Computed values

[r2SCAN+U with spin–orbit coupling] NiSrTeO6 (P312, No. 149), conduction-band electrons: Seebeck coefficient at 600 K and a carrier concentration of 1e+18 cm⁻³ = -778 uV/K, Seebeck coefficient at 600 K and a carrier concentration of 1e+19 cm⁻³ = -580 uV/K, Seebeck coefficient at 600 K and a carrier concentration of 1e+20 cm⁻³ = -382 uV/K, Seebeck coefficient at 600 K and a carrier concentration of 1e+21 cm⁻³ = -191 uV/K
[r2SCAN with spin–orbit coupling] Cs2Ni3S4 (P63/mmc), electrons (remark: The undoped crystal's own electrons and holes change the coefficient by 10 μV/K or more up to 10¹⁸ per cm³ at 900 K, and the second set's often at heavier doping and lower temperature too. Those values hang on the gap, and on giving electrons and holes the same relaxation time. r2SCAN usually makes a gap too narrow. HSE06 gives these bands a gap of 2.37 eV): Seebeck coefficient at 600 K and a carrier concentration of 1e+18 cm⁻³ = -752 uV/K, Seebeck coefficient at 600 K and a carrier concentration of 1e+19 cm⁻³ = -554 uV/K, Seebeck coefficient at 600 K and a carrier concentration of 1e+20 cm⁻³ = -356 uV/K, Seebeck coefficient at 600 K and a carrier concentration of 1e+21 cm⁻³ = -158 uV/K
[r2SCAN with spin–orbit coupling] GeRuS (Pmn21, No. 31), valence-band holes (remark: The undoped crystal's own electrons and holes change the coefficient by 10 μV/K or more up to 10¹⁸ per cm³ at 600 K and up to 10¹⁹ at 900 K, and the second set's often at heavier doping and lower temperature too. Those values, of which some even have their sign reversed, hang on the gap, and on giving electrons and holes the same relaxation time. r2SCAN usually makes a gap too narrow. HSE06 gives these bands a gap of 1.34 eV): Seebeck coefficient at 600 K and a carrier concentration of 1e+18 cm⁻³ = 591 uV/K, Seebeck coefficient at 600 K and a carrier concentration of 1e+19 cm⁻³ = 473 uV/K, Seebeck coefficient at 600 K and a carrier concentration of 1e+20 cm⁻³ = 282 uV/K, Seebeck coefficient at 600 K and a carrier concentration of 1e+21 cm⁻³ = 117 uV/K
[HSE06 with spin–orbit coupling] ScBiAg2Se4 (P2/m, No. 10), conduction-band electrons: Seebeck coefficient at 600 K and a carrier concentration of 1e+18 cm⁻³ = -562 uV/K, Seebeck coefficient at 600 K and a carrier concentration of 1e+19 cm⁻³ = -374 uV/K, Seebeck coefficient at 600 K and a carrier concentration of 1e+20 cm⁻³ = -217 uV/K, Seebeck coefficient at 600 K and a carrier concentration of 1e+21 cm⁻³ = -78 uV/K
[HSE06 with spin–orbit coupling] PdBa2H4 (Pnma, No. 62), conduction-band electrons: Seebeck coefficient at 600 K and a carrier concentration of 1e+18 cm⁻³ = -671 uV/K, Seebeck coefficient at 600 K and a carrier concentration of 1e+19 cm⁻³ = -474 uV/K, Seebeck coefficient at 600 K and a carrier concentration of 1e+20 cm⁻³ = -282 uV/K, Seebeck coefficient at 600 K and a carrier concentration of 1e+21 cm⁻³ = -126 uV/K
[HSE06 with spin–orbit coupling] MgGeN2 (magnesium germanium nitride) (I-42d, No. 122), conduction-band electrons: Seebeck coefficient at 600 K and a carrier concentration of 1e+18 cm⁻³ = -408 uV/K, Seebeck coefficient at 600 K and a carrier concentration of 1e+19 cm⁻³ = -218 uV/K, Seebeck coefficient at 600 K and a carrier concentration of 1e+20 cm⁻³ = -73 uV/K
[HSE06 with spin–orbit coupling] CaTe2O5 (P21/c), electrons: Seebeck coefficient at 600 K and a carrier concentration of 1e+18 cm⁻³ = -590 uV/K, Seebeck coefficient at 600 K and a carrier concentration of 1e+19 cm⁻³ = -393 uV/K, Seebeck coefficient at 600 K and a carrier concentration of 1e+20 cm⁻³ = -205 uV/K, Seebeck coefficient at 600 K and a carrier concentration of 1e+21 cm⁻³ = -70 uV/K
[r2SCAN with spin–orbit coupling] Cd5HgO6 (C2/m, No. 12), conduction-band electrons (remark: The undoped crystal's own electrons and holes change the coefficient by 10 μV/K or more up to 10²⁰ per cm³ at 300 K, up to 10²⁰ at 600 K and up to 10²⁰ at 900 K, and the second set's often at heavier doping and lower temperature too. Those values, of which some even have their sign reversed, hang on the overlap, and on giving electrons and holes the same relaxation time. r2SCAN can close a real gap): Seebeck coefficient at 600 K and a carrier concentration of 1e+18 cm⁻³ = 2 uV/K, Seebeck coefficient at 600 K and a carrier concentration of 1e+19 cm⁻³ = 0 uV/K, Seebeck coefficient at 600 K and a carrier concentration of 1e+20 cm⁻³ = -17 uV/K